Computed values

CaCrCuS3 in P2_1/m, (001)-oriented surface, S termination above S and Cr by r²SCAN => empty surface states below conduction bottom 0.48 eV, tensile surface stress averaged over directions 1.9 N/m
Cd4Te3Se in R3m, Li on Cd's site, site 3a at 0 0 0 by DD-RSH-CAM => transition level above valence band (0/-1) 0.07 eV, transition level below conduction band (0/-1) 1.51 eV
BiTa7O19 in P-6c2, Ta on Bi's site by r2SCAN with HSE06 band edges => unpaired electrons (charge +2) 0.00, unpaired electrons (charge +1) 1, unpaired electrons (charge 0) 2
TiP-type ZrAs in P63/mmc, (10-11) surface, ending in half a plane of As over As and Zr by r²SCAN => tensile surface stress averaged over directions 0.9 N/m
B3Ca5FO9 in Cm, H interstitial, in the growth limit that most favours this defect by r2SCAN with HSE06 band edges => formation energy with Fermi level in mid gap 1.54 eV
Pd2P2O7 (palladium pyrophosphate) in C2/c, (20-1)-oriented surface, O termination above O, half a layer of Pd, P and O by r²SCAN => mean surface energy 0.80 J/m², empty surface states below conduction bottom 0.66 eV, mean tensile surface stress averaged over directions 0.7 N/m
chalcopyrite copper gallium diselenide, Se-site vacancy by r2SCAN with HSE06 band edges => zero phonon line (hole capture at charge -1) 1.09 eV, relaxation energy (hole capture at charge -1) 0.38 eV, emission peak if radiative (hole capture at charge -1) 0.71 eV, emission width at 300 K (hole capture at charge -1) 0.33 eV
Ag2Se (silver selenide) in P2_12_12_1, (001)-oriented surface, Se termination above Ag by r²SCAN => outer atoms move out from slab middle (Se) 0.34 Å
ScGe2 (scandium digermanide) in Cmcm, (001)-oriented surface, ScGe2 termination above ScGe2 by r²SCAN => tensile surface stress averaged over directions 1.8 N/m
Cs3PmPr2S6 in C2/m, Cs-site vacancy, 4g site at (0, 0.33, 0) by r2SCAN+rVV10 with HSE06 band edges (remark: further charges may be stable) => emission width at 300 K (electron capture at charge 0) 0.38 eV
AgBiCa in P6_3mc, (10-10)-oriented surface, half a layer of Ca termination above AgBi by r2SCAN+rVV10 => outer atoms move out from slab middle (Ca) -0.52 Å
As2Ca4S in I-42d, (001)-oriented surface, half a layer of S termination above 2 Ca by r²SCAN => mean surface energy 0.81 J/m², filled surface states above valence top 0.19 eV, empty surface states below conduction bottom 0.96 eV, mean tensile surface stress averaged over directions 0.1 N/m
beta-gallium(III) selenide, As atom occupying a Se lattice site, crystallographic site 4a located at 0.16, 0.08, 0.38 by r2SCAN with HSE06 band edges (remark: further charges may be stable) => transition level above valence band (0/-1) 0.61 eV, transition level below conduction band (0/-1) 1.50 eV
wurtzite zinc oxide, N–Cl complex (N_{O}–Cl_{O}) by HSE => binding energy (positive if they attract) (Fermi level at mid-gap) 0.36 eV, binding energy (positive if they attract) (Fermi level at the conduction band's bottom) 0.49 eV, binding energy (positive if they attract) (between neutral defects) 1.63 eV
Al9Ir2 in P2_1/c, neutral Ir-site vacancy, under iridium-rich conditions by r²SCAN => formation energy 4.25 eV
Li3AlN2 in Ia-3, Al on N's site, site 24d at 0.22 0 0.25 by r2SCAN with HSE06 band edges (remark: further charges may be stable) => transition level above valence band (+3/0) 2.71 eV, transition level below conduction band (+3/0) 1.44 eV, transition level above valence band (0/-1) 3.44 eV, transition level below conduction band (0/-1) 0.71 eV
rutile germanium dioxide, vacancy–As complex (V_{O}–As_{Ge}) by HSE => metastable transition level above valence band (+3/+2) 1.65 eV, metastable transition level below conduction band (+3/+2) 2.09 eV, metastable transition level above valence band (+2/+1) 1.34 eV, metastable transition level below conduction band (+2/+1) 2.40 eV, metastable transition level above valence band (+1/0) 3.66 eV, metastable transition level below conduction band (+1/0) 0.08 eV
CePt in Cmcm, (110)-oriented surface, Ce termination above Pt by r²SCAN => work function 2.26 eV
silicon-I, Zn–Ge complex (Zn_{Si}–Ge_{Si}) by HSE => binding energy (positive if they attract) (Ge_Si(0) + Zn_Si(+1) → Ge_Si–Zn_Si(+1)) 0.11 eV, binding energy (positive if they attract) (Ge_Si(0) + Zn_Si(0) → Ge_Si–Zn_Si(0)) 0.10 eV, binding energy (positive if they attract) (Ge_Si(0) + Zn_Si(-1) → Ge_Si–Zn_Si(-1)) 0.10 eV, binding energy (positive if they attract) (Ge_Si(0) + Zn_Si(-2) → Ge_Si–Zn_Si(-2)) 0.06 eV
La5Li5N12Si4 in P-4b2, self-trapped hole (STH) by r²SCAN => trapping energy 0.30 eV, level above valence band 0.76 eV, distortion energy 0.46 eV, hopping barrier 0.10 eV
AlCuSSe in Cc, (110)-oriented surface, Se termination above Al, from the bulk band edges by HSE => ionization energy 6.20 eV
LaO9Ta3 in Pnma, Mn atom occupying a Ta lattice site, crystallographic site 4a located at 0, 0, 0 by r2SCAN with HSE06 band edges (remark: further charges may be stable) => zero phonon line (hole capture at charge -2) 2.76 eV, relaxation energy (hole capture at charge -2) 1.04 eV, mean phonon energy (hole capture at charge -2) 73 meV, lower bound on the Huang Rhys factor (hole capture at charge -2) 14.3, classical barrier to nonradiative capture (hole capture at charge -2) 0.71 eV, emission peak if radiative (hole capture at charge -2) 1.71 eV
zinc-blende cadmium telluride in F-43m, Er atom occupying a Cd lattice site, in the growth limit that most favours this defect by r2SCAN+rVV10 with HSE06 band edges => formation energy with Fermi level in mid gap 0.79 eV
CuInS3Sr in P2_1/m, antisite In on the Sr sublattice, in the growth limit that most favours this defect by r2SCAN with HSE06 band edges (remark: further charges may be stable) => formation energy with Fermi level in mid gap 0.72 eV